Simulation summary

Formula & Symmetry & System & Method & Remark & Result \\
\hline
CaH2PbO2Br2 & Cm, no. 8 & (010) facet, 9.7 Å film & GGA-PBEsol & doubtful: the cell isn't fully relaxed & theoretical band gap 3.0 eV \\
Hf2SnSb3 & P-4m2, no. 115 & neutral vacancy on the antimony sublattice (VSb) (8-fold site), 24-atom cell, from the pure elements & BLYP & doubtful: it includes the strain energy of another functional's geometry & defect formation energy -0.9 eV \\
MnZnTi2O6 & R3, no. 146 & - & r²SCAN & - & largest spin moment on one atom 4.238 μB \\
RhPdZnAl & P4mm, no. 99 & silver-for-rhodium substitution (AgRh), 1 in 8 & OFR2 & - & density of states within about 0.4 eV of the Fermi level 0.369 states/eV per atom \\
BaLaAuTe3 & Cmcm & Mn substituting for Au, 1 in 6 & GGA-PBEsol & - & substitution energy 1.0 eV \\
Pt2Al3 & P-3m1, no. 164 & iridium-for-aluminum substitution (IrAl) (11-fold site), 1 in 27 & HSE & - & density of states within about 0.4 eV of the Fermi level 0.206 states/eV per atom \\
Hf6MnAs2 & P-62m, no. 189 & phosphorus-for-arsenic substitution (PAs), 1 in 6 & HSE & - & density of states within about 0.4 eV of the Fermi level 0.437 states/eV per atom; spin polarisation near the Fermi level 17.61 %; net spin moment of the cell 10.49 μB; largest spin moment on one atom 3.527 μB \\
PtTa2S2Se4 & C2/m & sheet, 1 layer & r2SCAN-L & - & density of states within about 0.2 eV of the Fermi level 0.151 states/eV per atom \\
BaCaZnBi2 & Cmc2_1, no. 36 & (100) facet, 4.8 Å film & HSE & - & ionization energy 3.5 eV \\
AuCu2SiS4 & I-42m & neutral Au vacancy, 32-atom cell & r2SCAN+SOC & doubtful: the average over energy may be far from the value at the Fermi level itself, and can even change the other way & density of states within about 0.4 eV of the Fermi level 0.571 states/eV per atom \\
YPd5Sn & P4/mmm, no. 123 & neutral palladium-on-tin antisite defect (PdSn), 28-atom cell & HSE & - & density of states within about 0.4 eV of the Fermi level 0.284 states/eV per atom \\
Mg2CoWO6 & R3, no. 146 & - & PBEsol+SOC & - & largest spin moment on one atom 2.525 μB; largest orbital moment on one atom, in size 0.172 μB \\